Compound & Symmetry & Functional & Largest atomic moment [μB] & Magnetisation [T] & Lead of parallel spins over the best other order [meV per magnetic atom] \\
\hline
Hg$_{2}$MnF$_{6}$ & #15 & r2SCAN+U+rVV10 & 4.20 & 0.00 & -3 \\